{"formula": "L12 PtCo3", "case": "on the lattice of PtCu3", "xc": "GGA-PBEsol", "magnetization M [μ_B/atom]": 1.4}
{"formula": "monoclinic Pd3CoPtNi5 intermetallic", "sg": "Pm", "xc": "PET-OMat-S (machine-learned potential)", "G_VRH [GPa]": 75.10, "VRH Young's modulus [GPa]": 198.7, "νH": 0.323, "longitudinal sound speed in the polycrystalline material [km s⁻¹]": 5.043, "transverse sound velocity vt of the polycrystalline aggregate [km s⁻¹]": 2.581, "Debye temperature (elastic) [K]": 368.3}
{"formula": "BaPbSn2O6", "sg": "Pmm2", "case": "-4.5% biaxial strain in the (010) plane, other dimensions held", "xc": "GGA-PBEsol", "conduction-band effective mass [m₀]": 0.28}
{"formula": "tetragonal titanium oxide TiO2", "sg": "I41/amd", "lab value": "TiO2 (phase not stated): formation enthalpy = -944.7 kJ/mol, or -3.264 eV/atom (298 K)", "xc": "LDA", "E_f [eV/atom]": -3.2}
{"formula": "KBe2BO3F2", "sg": "R32", "xc": "GGA-PBEsol", "E_f [eV/atom]": -2.9}
{"formula": "trigonal iron platinum fluoride FePtF6", "sg": "P-31c", "xc": "MACE-MPA-0 (machine-learned potential)", "mean atomic volume [Å3/atom]": 13}
{"formula": "tetragonal lanthanum nickel copper silicide La2Ni4CuSi3", "sg": "P-4m2", "case": "-1% biaxial strain in the (110) plane", "xc": "r²SCAN", "optical reflectivity at a wavelength of 589 nm [%]": 52.87, "index of refraction n for 589 nm light": 2.615, "k (589 nm)": 3.021, "index of refraction n for 193 nm light": 1.609, "k (193 nm)": 1.943}
{"formula": "trigonal tin tantalum vanadium sulfide SnTaVS6", "sg": "P312", "xc": "HSE06+D3(BJ)", "magnetization M [μ_B/atom]": 0.2}